When AlW2C (P6_3/mmc) (ε_biax = -0.75% in the (10-10) plane) is calculated with PET-MAD-S 1.6 (machine-learned potential), the lowest zone-center optical phonon frequency (negative if imaginary) is 53.76 cm-1.
We ran PET-MAD-S 1.6 (machine-learned potential) on NaCsGe2F6 (Pm) and found that its lowest zone-center optical phonon frequency (negative if imaginary) is 30.92 cm-1.
We ran DFT-PBEsol on LuMn2Sb2 (P-3m1) and found that its lowest zone-center optical phonon frequency (negative if imaginary) is 80.25 cm-1.
We ran r2SCAN+D3(BJ) on Ag2InBS4 (I-4) and found that its lowest zone-center optical phonon frequency (negative if imaginary) is 23.65 cm-1, its average ε_∞ is 6.839 and its zero-frequency electronic refractive index (directional average) is 2.615.
When CoNi2Ga (P4/mmm) (on the lattice of PtNi2Ga) is calculated with MACE-MPA-0 (machine-learned potential), the lowest zone-center optical phonon frequency (negative if imaginary) is 106.6 cm-1.
We ran DFT-HSE06 on Ti2RuSi2 (Immm) (+1.6% biaxial strain in the (001) plane, other dimensions held) and found that its lowest zone-center optical phonon frequency (negative if imaginary) is 133.7 cm-1.
We ran DFT-HSE06 on ZnNi2Sc3 (P4/mmm) and found that its lowest zone-center optical phonon frequency (negative if imaginary) is 90.27 cm-1.
When TaLiF6 (Fm-3m) is calculated with DFT-r2SCAN, the lowest zone-center optical phonon frequency (negative if imaginary) is -32.97 cm-1.
When PtIrW2 (P4/mmm) is calculated with PET-MAD-S 1.6 (machine-learned potential), the lowest zone-center optical phonon frequency (negative if imaginary) is 89.44 cm-1.
We ran HSE12s on L12 TiNi3 (Pm-3m) and found that its lowest zone-center optical phonon frequency (negative if imaginary) is 182.2 cm-1.
When Gd2Si2O7 (C2/m) (at 5 GPa) is calculated with DFT-PBEsol, the lowest zone-center optical phonon frequency (negative if imaginary) is 71.11 cm-1.
When SnCdF6 (P312) (fixed MgSnF6 cell) is calculated with r2SCAN+D3(BJ), the lowest zone-center optical phonon frequency (negative if imaginary) is 36.64 cm-1, the average ε_∞ is 2.401, the zero-frequency electronic refractive index (directional average) is 1.550 and the n_e − n_o is 0.005.
When Zn2PbO4 (Fd-3m) is calculated with PBEsol+U+SOC, the lowest zone-center optical phonon frequency (negative if imaginary) is 98.21 cm-1.
We ran DFT-PBEsol on Ga3AlPSb3 (Cm) (-2% biaxial strain in the (010) plane) and found that its lowest zone-center optical phonon frequency (negative if imaginary) is 42.64 cm-1.
When In2GaAlAs3P (Cm) (-2% biaxial strain in the (001) plane) is calculated with MACE-MPA-0+D3(BJ) (machine-learned potential), the lowest zone-center optical phonon frequency (negative if imaginary) is 51.33 cm-1.
We ran PET-OMAD-S (machine-learned potential) on Ga2CaSe2Te2 (Cccm) and found that its lowest zone-center optical phonon frequency (negative if imaginary) is 37.60 cm-1.
We ran DFT-PBEsol on SnPb3STe3 (R3m) (under uniaxial strain of +2% in the [0001] direction, other dimensions fixed) and found that its lowest zone-center optical phonon frequency (negative if imaginary) is 30.14 cm-1.
We ran PET-OMat-S (machine-learned potential) on La2AlSi2 (Immm) (on the lattice of Y2AlSi2) and found that its lowest zone-center optical phonon frequency (negative if imaginary) is 67.75 cm-1.
When GaLuTe3 (Cmc2_1) (fixed ScGaTe3 cell) is calculated with rVV10, the lowest zone-center optical phonon frequency (negative if imaginary) is 27.39 cm-1.
When NbScO4 (C2/m) is calculated with DFT-PBEsol, the lowest zone-center optical phonon frequency (negative if imaginary) is 82.23 cm-1.
When Ni7Pt (Fm-3m) is calculated with DFT-r2SCAN, the lowest zone-center optical phonon frequency (negative if imaginary) is 114.4 cm-1.
We ran DFT-HSE06 on ordered Al0.8Ga0.2 (I4/m) (fixed Al4Si cell) and found that its lowest zone-center optical phonon frequency (negative if imaginary) is 148.6 cm-1.
We ran HISS on Al3Ru2Ca (P4/mmm) and found that its lowest zone-center optical phonon frequency (negative if imaginary) is 102.4 cm-1.
We ran DFT-r2SCAN on MoPt2Au2 (P-3m1) (+1% uniaxial strain along [1-100]) and found that its lowest zone-center optical phonon frequency (negative if imaginary) is 25.89 cm-1.
When Sr5BaO6 (C2/m) is calculated with DFT-r2SCAN, the lowest zone-center optical phonon frequency (negative if imaginary) is 91.53 cm-1.
We ran GFN1-xTB (tight binding) on Al3P2As (Pmn2_1) and found that its lowest zone-center optical phonon frequency (negative if imaginary) is 59.53 cm-1.
We ran DFT-PBEsol on thortveitite-type In2Si2O7 and found that its lowest zone-center optical phonon frequency (negative if imaginary) is 106.3 cm-1, its average ε_∞ is 3.514 and its zero-frequency electronic refractive index (directional average) is 1.875.
We ran DFT-PBEsol on Th2As2Se (P-3m1) and found that its lowest zone-center optical phonon frequency (negative if imaginary) is 64.44 cm-1.
When Ba2Nb2O7 (C2/m) (at 12 GPa) is calculated with DFT-PBEsol, the lowest zone-center optical phonon frequency (negative if imaginary) is 36.19 cm-1.
We ran SevenNet-l3i5 (machine-learned potential) on Ni3Rh2 (Immm) (ε_biax = -0.5% in the (100) plane) and found that its lowest zone-center optical phonon frequency (negative if imaginary) is 90.80 cm-1.
We ran DFT (LDA) on hexagonal GaN ([1-100], [11-20] shear strain component = +4.5%) and found that its lowest zone-center optical phonon frequency (negative if imaginary) is 134.1 cm-1.
We ran PET-OMat-S (machine-learned potential) on CoBa2Si (R3m) and found that its lowest zone-center optical phonon frequency (negative if imaginary) is 44.00 cm-1.